At the r2SCAN+U level, AuFeO$_2$ (P4$_2$/mcm, #132) shows a shear modulus of 19 GPa and a Young's modulus of 54 GPa. According to r2SCAN+rVV10, MgTe$_8$ (C2, #5) has a shear modulus of 15 GPa and a Young's modulus of 38 GPa. According to r2SCAN+U, Ni$_3$ZnO$_7$ (R-3, #148) has a shear modulus of 50 GPa and a Young's modulus of 131 GPa. At the DFT (r2SCAN) level, PdSiSe (Pca2$_1$, #29) shows a shear modulus of 61 GPa and a Young's modulus of 156 GPa. At the DFT (r2SCAN) level, GaCd$_2$CuSe$_4$ (I-42m, #121) shows a shear modulus of 21 GPa and a Young's modulus of 56 GPa. According to DFT (r2SCAN), MoSnO$_4$ (Pnna, #52) has a shear modulus of 34 GPa and a Young's modulus of 87 GPa. At the r2SCAN+rVV10 level, Bi$_3$SnNa (R3m, #160) shows a shear modulus of 16 GPa and a Young's modulus of 40 GPa. According to r2SCAN+rVV10, CdGa3SnP5 (P1) has a shear modulus of 45 GPa and a Young's modulus of 114 GPa. According to DFT (PBEsol), KNa5V2O2S6 (Pna21) has a shear modulus of 10 GPa and a Young's modulus of 28 GPa. According to DFT (r2SCAN), CuTcSc$_2$ (Fm-3m, #225) has a shear modulus of 53 GPa and a Young's modulus of 138 GPa. At the r2SCAN+rVV10 level, AlGa$_7$Sb$_4$As$_4$ (P2, #3) shows a shear modulus of 40 GPa and a Young's modulus of 100 GPa. According to DFT (r2SCAN), Ti$_8$C$_3$N$_2$ (C2/m, #12) has a shear modulus of 117 GPa and a Young's modulus of 288 GPa.